Simulation summary

* BaLa2Pt (space group R-3m), (11-20) surface, 8.4 Å film: r²SCAN+SOC WF 2.62 eV
* Ba2SrCr2O8 (space group R3m), neutral O vacancy (site 4 of 4), 26-atom cell, from the pure elements: DFT (PBEsol) defect formation enthalpy ΔHf 4.56 eV
* HfFeCoGa (space group F-43m, cubic), Zn substitutional on Ga, 1 in 8: r²SCAN+rVV10+SOC (remark: doubtful: it includes the strain energy of another functional's geometry) substitution energy 1.07 eV
* WPd₉Zn₂ (space group P4/mmm, tetragonal): r2SCAN meta-GGA D(E) averaged from about 0.4 eV below to about 0.4 eV above EF 0.646 states/eV per atom
* SrPdBi₂O₆ (space group R3, rhombohedral), Sb substitutional on Bi (site 2 of 2), 1 in 8: DFT-LDA (remark: doubtful: it includes the strain energy of another functional's geometry) substitution energy 0.86 eV
* NbRu₃Co₂Al₄ (space group P4mm, tetragonal), neutral Ru-site vacancy (next to 8 Al, 2 Co and 4 Ru), 40-atom cell: rev-vdW-DF2 D(E) averaged from about 0.4 eV below to about 0.4 eV above EF 0.593 states/eV per atom
* RaBe₂P₂ (space group I4/mmm, tetragonal): PET-MAD-S 1.6 (machine-learned potential) (remark: without LO-TO splitting) highest Γ-point phonon frequency 540 cm-1
* YRuRhSn (space group F-43m, cubic), (110)-oriented surface, 9.2 Å film: HSE06 hybrid DFT calculated Eg 0.00 eV
* RuCo2Ni (space group P3m1), neutral Ru-on-Co antisite (next to 9 Co and 3 Ru), 36-atom cell, from the pure elements: r²SCAN+rVV10 (remark: doubtful: it includes the strain energy of another functional's geometry) defect formation enthalpy ΔHf 0.12 eV
* Sr₂Rh₄ZnSn₃ (space group P-4m2, tetragonal), Al substitutional on Sn (5-fold site), 16.7% Al: r2SCAN meta-GGA cell parameter a 4.467 Å, c-axis length 10.51 Å, average distance from the dopant site to its 5 nearest neighbors 2.477 Å, ΔV_atom/V_atom -2.001 %
* La₃PSe₂ (space group Immm, orthorhombic), (001)-oriented surface, 6.4 Å film: DFT (PBEsol) surface energy σ 0.85 J/m²
* ZrAu (space group P4/nmm, tetragonal), (100)-oriented surface, 12.3 Å film: r2SCAN meta-GGA D(E) averaged from about 0.2 eV below to about 0.2 eV above EF 0.659 states/eV per atom
* NbAsSe₅ (space group P2₁/m, monoclinic), freestanding sheet, 1 layer: r2SCAN meta-GGA D(E) averaged from about 0.2 eV below to about 0.2 eV above EF 0.362 states/eV per atom
* Sc₅RhAg₄ (space group P4/mmm, tetragonal), Ti substitutional on Sc (next to 8 Ag), 1 in 20: r²SCAN+D3(BJ) D(E) averaged from about 0.4 eV below to about 0.4 eV above EF 0.767 states/eV per atom, spin polarization near the Fermi level 3.71 %, net μ_spin per cell 2.237 μB, largest single-site spin moment (m_max) 1.509 μB
* SrWO4 (space group C2/c), Sc substituting for Sr, 1 in 4: WC (remark: doubtful: it includes the strain energy of another functional's geometry) substitution energy 1.76 eV
* CrRu₂Zn (space group P4/mmm, tetragonal), (110)-oriented surface, 8.1 Å film: MACE-MPA-0 (machine-learned potential) surface energy σ 2.17 J/m²
* RuCuAl₄ (space group I4/mmm, tetragonal), Ag substitutional on Ru, 1 in 4: DFT (PBEsol) D(E) averaged from about 0.4 eV below to about 0.4 eV above EF 0.403 states/eV per atom
* HfZr2Au2NiAl3 (space group Amm2): r²SCAN+rVV10 mean atomic volume 17.4 Å^3/atom
* WRu₂Zn (space group P4/mmm, tetragonal), (110)-oriented surface, 6.5 Å film: HSE06 hybrid DFT calculated Eg 0.00 eV
* Co2Pd3Pt5Cu6 (space group P1): DFT (PBEsol) total magnetic moment per atom 0.29 μB per atom
* H4Hg2N2BrCl (space group Pmm2): rev-vdW-DF2 polycrystalline shear wave velocity 1.302 km/s, elastic-constant Debye temperature TD 173.3 K
* Ca₃Ga₂O₆ (space group I4/mmm, tetragonal), (101)-oriented surface, 3.7 Å film: HSE12 calculated minimum direct band gap 4.173 eV
* MnRh₃Zn₄ (space group P4/mmm, tetragonal), neutral Rh-site vacancy (8-fold site), 32-atom cell: r2SCAN meta-GGA average outward movement of the atoms coordinating the defect site -0.049 Å, largest displacement of a host atom 0.049 Å
* WNi₃ (space group P6₃/mmc, hexagonal), (0001)-oriented surface, 8.4 Å film: vdW-DF-cx (remark: doubtful: it includes the strain energy of another functional's geometry) surface energy σ 2.92 J/m²
* SrCa₂O₃ (space group P-3m1, trigonal), (10-10)-oriented surface, 9.0 Å film: sX-LDA calculated Eg 1.08 eV
* SnPt₃S₈, neutral Sn on the Pt site (site 1 of 2) in a sheet, 36-atom cell: HSE03+SOC EA 4.42 eV
* Ba₂PbB₆O₁₂ (space group R-3, rhombohedral), neutral Ba-site vacancy, 42-atom cell: HSE06 hybrid DFT average outward movement of the atoms coordinating the defect site 0.263 Å, largest displacement of a host atom 0.557 Å
* rhombohedral barium titanate (space group R3m, rhombohedral), Pt substitutional on Ti, 1 in 9: DFT (PBEsol) calculated largest spacing between adjacent energy levels near the Fermi level 1.984 eV, calculated HOMO-LUMO energy gap ΔEHL 1.984 eV [measured: BaTiO3 (P4mm): band gap = 3.2 eV (undoped)]
* Ni₂GeS₄ (space group Fd-3m, cubic): DFT-LDA enthalpy of formation -0.45 eV per atom
* CaC6 (space group R-3m), (10-10) surface, 5.0 Å film: r2SCAN meta-GGA surface energy σ 2.58 J/m²
* WMoRu₆ (space group P-3m1, trigonal), (10-10)-oriented surface, 9.4 Å film: DFT (PBEsol) WF 4.51 eV
* Cs2As3 (space group Fmmm), neutral As interstitial, 30-atom cell: DFT-LDA (remark: doubtful) net μ_spin per cell 0.077 μB, largest single-site spin moment (m_max) 0.020 μB